Simulation summary

* (101)-oriented tetragonal HgInGaS4 surface in #82: DFT-r2SCAN surface energy 0.45 J/m2
* (211)-oriented tetragonal La2Cu2Ag surface in #127: DFT-r2SCAN surface energy 0.90 J/m2
* (105)-oriented orthorhombic La5Sb4I surface in #71: r2SCAN+rVV10 surface energy 0.65 J/m2
* W11Al4 in P42/mnm, (210) surface: DFT-r2SCAN surface energy 2.97 J/m2
* (010)-oriented orthorhombic Ti3NbC4 surface in #65: DFT-r2SCAN surface energy 1.68 J/m2
* (01-1)-oriented triclinic Ge3Si13 surface in #1: DFT-r2SCAN surface energy 1.40 J/m2
* (10-17)-oriented rhombohedral Y2AsO surface in #166: r2SCAN+rVV10 surface energy 0.86 J/m2
* (150)-oriented orthorhombic Nb3AlC surface in #63: DFT-r2SCAN surface energy 2.45 J/m2
* Mg2ZnO3 in Cmcm, (001) surface: DFT-r2SCAN surface energy 0.83 J/m2
* InNb3O9 in P21, (10-2) surface: DFT-r2SCAN surface energy 0.80 J/m2
* (210)-oriented cubic Hf7WN8 surface in #225: r2SCAN+rVV10 surface energy 2.57 J/m2
* Sc6Rh7Al16 in Fm-3m, (100) surface: r2SCAN+rVV10 surface energy 2.01 J/m2
* (100)-oriented orthorhombic CaNiGa4 surface in #63, spin polarisation off: DFT-r2SCAN surface energy 1.06 J/m2
* (0001)-oriented trigonal Sc3ZnGa2 surface in #164: DFT-r2SCAN surface energy 1.44 J/m2
* (102)-oriented tetragonal Zn2TeS surface in #122: r2SCAN+rVV10 surface energy 0.52 J/m2
* (011)-oriented triclinic Ag16Ga8B8SeS31 surface in #1: DFT-r2SCAN surface energy 0.36 J/m2
* (103)-oriented tetragonal Mn3FeCo4 surface in #123: DFT-r2SCAN surface energy 2.49 J/m2
* (11-1)-oriented triclinic Sr8HfZr7O24 surface in #2: DFT-r2SCAN surface energy 1.35 J/m2
* La3BeAlS7 in P63, (10-11) surface: DFT-r2SCAN surface energy 0.72 J/m2
* (01-12)-oriented rhombohedral YZn8Ti7F48 surface in #148: DFT-r2SCAN surface energy 0.31 J/m2
* (411)-oriented cubic Ba3Nb4O12 surface in #229: r2SCAN+rVV10 surface energy 1.33 J/m2
* CoNi3Si8 in Pm-3m, (110) surface, no spin: RPBE surface energy 1.16 J/m2
* (11-20)-oriented rhombohedral MgIn2GeO6 surface in #146: DFT-r2SCAN surface energy 1.47 J/m2
* (110)-oriented monoclinic Mg2InSbN4 surface in #7: r2SCAN+rVV10 (remark: may be polar) surface energy 1.64 J/m2